First-principles data

Within SCAN+rVV10, the (110) face of ordered PbS0.8Se0.2 (space group I4/m, no. 87) (13.3 Å thick film) (remark: doubtful: it includes the strain energy of another functional's geometry) is found to have a surface energy of 0.43 J/m². Within r2SCAN meta-GGA, the (100) face of ordered LaP0.2As0.8 (space group Immm, no. 71) (6.5 Å thick film) is found to have a workfunction of 3.35 eV. Within DFT-LDA, the (11-20) surface of Ba2PtNi (space group R3m) (4.3 Å film) (remark: doubtful) is found to have a workfunction of 2.19 eV. the Y-Ti-Cu compound YTiCu6 (space group Pmm2, no. 25) was studied in HSE12s, where its V/N equals 14.9 Å^3/atom. the Mo-Al compound MoAl4 (space group I4/m, no. 87) was studied in r²SCAN+SOC (remark: doubtful: it includes the strain energy of another functional's geometry), where its ΔE_f equals -0.25 eV/atom. A free-standing 2D crystal of ordered MoS1.5Te0.5 (space group Pmc21, no. 26) (1L nanosheet) was studied in HSE06 hybrid DFT (remark: doubtful), where its EA equals 4.56 eV. Within r2SCAN meta-GGA, the S_N defect in ordered Sc2In0.5Ga0.5N (space group P-6m2, no. 187) (1 of 8 replaced) is found to have a density of electronic states g(E) within roughly 0.4 eV on either side of the Fermi level of 0.449 states/eV per atom. Within HSE06 hybrid DFT, the (010) face of gallium(II) oxide (space group Immm, no. 71) (6.0 Å thick film) is found to have a calculated smallest direct gap of 3.184 eV.